According to DFT (r2SCAN), Sr2CuH6 (space group I4/mmm) has a mean Sr Bader volume of 17.7 Å³, a mean Cu Bader volume of 13.2 Å³ and a mean H Bader volume of 8.7 Å³.
According to DFT (r2SCAN), K₄Mg₃F₁₀ (space group I4/mmm, no. 139) has a mean K Bader volume of 17.8 Å³, a mean Mg Bader volume of 4.4 Å³ and a mean F Bader volume of 14.4 Å³.